Calculated properties

HSE06 on r2SCAN geometries gives an In atom (bonded to 6 O; 4.00 Å from the defect) at interstitial H (charge -1; as H on metal; nearest metals Ga at 1.7 Å, In at 2.0 Å, Ga at 3.3 Å, In at 3.3 Å and In at 3.4 Å) in amorphous In-Ga oxide (In:Ga = 1:1) (remark: such values missed their lab check, which had only other elements; a learned potential made the glass; usually not the lowest form at this charge) a QCC C_Q for In-115 of -90 MHz.
LAK on r2SCAN geometries gives an In atom (bonded to 5 O at 2.03 to 2.20 Å) (the lower in coupling of 2 such) in amorphous InGaZnO4 cooled from the melt at 270 K/ps (defect-free, melt-quenched sample 3) (remark: such values missed their lab check, which had only other elements; a learned potential made the glass) a QCC C_Q for In-115 of -212 MHz.
DFT-r2SCAN predicts that an In atom (bonded to 6 O; 3.26 Å from the defect) at interstitial H (charge -1; as H on metal; nearest metals In at 1.8 Å, In at 2.0 Å, In at 2.8 Å, In at 3.2 Å and In at 3.3 Å) in amorphous In2O3 (remark: such values missed their lab check, which had only other elements; a learned potential made the glass; usually not the lowest form at this charge) has a QCC C_Q for In-115 of 201 MHz and an asymmetry parameter of the nuclear quadrupole interaction of 0.28.
DFT-r2SCAN gives an In atom (bonded to 6 O; 3.39 Å from the defect) at interstitial H (charge +1; as a hydroxyl; nearest metals In at 2.5 Å, In at 2.7 Å, Ga at 2.7 Å, In at 2.8 Å and In at 2.9 Å) in amorphous InGaZnO_x (In/Ga/Zn molar ratio 10/1/1) (remark: such values missed their lab check, which had only other elements; a learned potential made the glass; includes a lasting rearrangement of the glass) a QCC C_Q for In-115 of -123 MHz and an asymmetry parameter of the nuclear quadrupole interaction of 0.58.
DFT-r2SCAN gives an In atom (with a share of the trapped electrons; neighbours O at 2.07, 2.20 and 2.41 Å; H at 2.19 Å; nearest metal Zn at 2.61 Å; 2.18 Å from the defect) at an O vacancy holding one H (charge -1; as H on metal; the missing O was bonded to 1 In, 1 Ga and 1 Zn; nearest metals Ga at 1.6 Å, In at 2.2 Å, Zn at 2.9 Å, In at 3.3 Å and In at 3.5 Å) in amorphous In-Ga-Zn oxide (In:Ga:Zn = 5:1:6) (remark: such values missed their lab check, which had only other elements; a learned potential made the glass; it may ionize in a larger cell; metals trap two of the electrons, and in HSE06 such forms are almost never as stable as charge +1) a QCC C_Q for In-115 of -287 MHz and an asymmetry parameter of the nuclear quadrupole interaction of 0.47.
LAK on r2SCAN geometries gives an In atom (bonded to 5 O; to 4 O without the defect; 3.06 Å from the defect) at an O vacancy holding two H (charge +2; as one H on metal and a hydroxyl; the missing O was bonded to 4 In; nearest metals In at 1.9 Å, In at 2.2 Å, In at 2.3 Å, In at 2.3 Å and Zn at 3.5 Å) in indium zinc oxide (amorphous, 1 In per 1 Zn) (remark: such values missed their lab check, which had only other elements; a learned potential made the glass) a QCC C_Q for In-115 of 243 MHz.
HSE06 on r2SCAN geometries predicts that an In atom (bonded to 5 O; 3.75 Å from the defect) at an O vacancy (charge +2; the missing O was bonded to 1 In, 1 Ga and 2 Zn; nearest metals Zn at 2.3 Å, Zn at 2.3 Å, Ga at 2.9 Å, Ga at 3.2 Å and In at 3.7 Å) in amorphous InGaZnO_x (In/Ga/Zn molar ratio 4/2/3) (remark: such values missed their lab check, which had only other elements; a learned potential made the glass; includes a lasting rearrangement of the glass; the sign means little, as η is near 1) has a QCC C_Q for In-115 of 154 MHz.
DFT-r2SCAN predicts that an In atom (bonded to 5 O; to 6 O without the defect; 3.69 Å from the defect) at interstitial H (charge -1; as a hydroxyl; nearest metals Zn at 2.6 Å, Ga at 2.6 Å, In at 2.8 Å, Ga at 2.9 Å and Zn at 3.3 Å) in amorphous InGaZnO_x (In/Ga/Zn molar ratio 3/2/1) (remark: such values missed their lab check, which had only other elements; a learned potential made the glass; metals trap two of the electrons, and in HSE06 such forms are almost never as stable as charge +1; includes a lasting rearrangement of the glass) has a QCC C_Q for In-115 of 341 MHz and an asymmetry parameter of the nuclear quadrupole interaction of 0.81.
r2SCAN with semicore states gives an In atom (bonded to 5 O at 2.09 to 2.24 Å) in indium zinc oxide (amorphous, 2 In per 1 Zn) (defect-free, melt-quenched sample 2) (remark: such values missed their lab check, which had only other elements; a learned potential made the glass; the sign means little, as η is near 1) a QCC C_Q for In-115 of 94 MHz.
LAK on r2SCAN geometries gives an In atom (bonded to 6 O; 2.69 Å from the defect) at interstitial H (charge +1; as a hydroxyl; nearest metals In at 2.4 Å, In at 2.6 Å, In at 2.7 Å, Zn at 2.7 Å and In at 3.1 Å) in amorphous InGaZnO_x (In/Ga/Zn molar ratio 4/1/1) (remark: such values missed their lab check, which had only other elements; a learned potential made the glass) a QCC C_Q for In-115 of 313 MHz.
LAK on r2SCAN geometries gives an In atom (with a share of the trapped electrons; neighbours O at 2.07, 2.27, 2.28 and 2.32 Å; nearest metal Zn at 2.56 Å; 1.97 Å from the defect) at an O vacancy holding one H (charge -1; as H on metal; the missing O was bonded to 1 In and 2 Zn; nearest metals Zn at 1.6 Å, Zn at 1.9 Å, In at 2.0 Å, Zn at 3.0 Å and Zn at 3.1 Å) in amorphous In-Ga-Zn oxide (In:Ga:Zn = 1:1:2) (remark: such values missed their lab check, which had only other elements; a learned potential made the glass; it may ionize in a larger cell; metals trap two of the electrons, and in HSE06 such forms are almost never as stable as charge +1) a QCC C_Q for In-115 of -433 MHz and an asymmetry parameter of the nuclear quadrupole interaction of 0.38.
DFT-r2SCAN gives an In atom (bonded to 5 O; 4.00 Å from the defect) at an O vacancy holding one H (charge +1; as H on metal; the missing O was bonded to 2 In, 1 Ga and 1 Zn; nearest metals Ga at 1.7 Å, In at 2.1 Å, In at 2.6 Å, Zn at 2.6 Å and Ga at 3.7 Å) in amorphous In-Ga-Zn oxide (In:Ga:Zn = 1:3:2) (remark: such values missed their lab check, which had only other elements; a learned potential made the glass) a QCC C_Q for In-115 of -100 MHz and an asymmetry parameter of the nuclear quadrupole interaction of 0.09.